Calculated properties

Crystal; Method; Remark; Standard deviation over sites beside voids of the energy as two hydroxyls less that as the whole molecule [eV]
one extra H2O molecule (intact or dissociated into two OH groups) in amorphous In-Ga-Zn-O (In:Ga:Zn = 3:1:2); HSE06 (relaxed in HSE06); "a learned potential made the glass; not checked against measurements, and a related check on crystals missed"; 0.45
one added water molecule (whole or as two hydroxyls) in amorphous In-Ga oxide (In:Ga = 1:2); HSE06 (relaxed in HSE06); "a learned potential made the glass; not checked against measurements, and a related check on crystals missed"; 0.49
one extra H2O molecule (intact or dissociated into two OH groups) in amorphous In-Ga-Zn-O (In:Ga:Zn = 10:1:1); HSE06 (relaxed in HSE06); "a learned potential made the glass; not checked against measurements, and a related check on crystals missed"; 0.37
one extra H2O molecule (intact or dissociated into two OH groups) in amorphous In-Ga-Zn-O (In:Ga:Zn = 3:2:1); r2SCAN; "a learned potential made the glass; not checked against measurements, and a related check on crystals missed"; 0.34
one extra H2O molecule (intact or dissociated into two OH groups) in amorphous In-Ga-Zn-O (In:Ga:Zn = 5:1:6); DD-PBE0; "a learned potential made the glass; not checked against measurements, and a related check on crystals missed"; 0.38